{"formula": "intermetallic Zr2RuRh", "sg": "No. 225", "xc": "r2SCAN meta-GGA", "cell volume per atom [Å3/atom]": 17.5}
{"formula": "calcium tantalum oxide Ca3Ta2O8", "sg": "No. 88", "xc": "r2SCAN meta-GGA", "magnetic moment [μB per atom]": 0.00}